Simulation summary

Formula; Symmetry; Case; Functional; Remark; Result
CoPd4In; Cmmm; on the lattice of AuPd4In; r2SCAN+rVV10; -; total magnetic moment per atom 0.42 μB/atom
Pb3Zn3SeTe5; Cm; -; MACE-MPA-0 (machine-learned potential); doubtful: it relaxed to a cell whose proportions differ from the given one's by over 8%; bulk modulus B_0 11 GPa